HSE predicts that a calcium substitutional on aluminum complexed with a germanium substitutional on aluminum (Ca_{Al}–Ge_{Al}) in wurtzite AlN in P63mc, no. 186 (charge +1, spin 1/2, about C1 symmetry, nucleus: N with 3 Al at 1.90 to 1.94 Å and 1 Ca at 2.21 Å, with the most spin) has a smallest-magnitude principal value of the ¹⁴N hyperfine tensor of -12.1 MHz, an intermediate-magnitude principal value of the ¹⁴N hyperfine tensor of -12.1 MHz, a principal ¹⁴N hyperfine coupling constant of largest magnitude of 96.2 MHz and a part of the ¹⁴N hyperfine constant a_iso due to core-electron spin polarization of -35.9 MHz.
HSE gives C on B's site next to a vacancy of N in BN in F-43m (charge +1, spin 1/2, about C3v symmetry, nucleus: N with 1 C at 1.47 Å and 3 B at 1.58 to 1.59 Å, 1.47 Å from the atom with the most spin, mean of 3 alike) a smallest-magnitude principal value of the ¹⁴N hyperfine tensor of -0.51 MHz, an intermediate-magnitude principal value of the ¹⁴N hyperfine tensor of -0.82 MHz, a principal ¹⁴N hyperfine coupling constant of largest magnitude of 5.17 MHz and a part of the ¹⁴N hyperfine constant a_iso due to core-electron spin polarization of -0.86 MHz.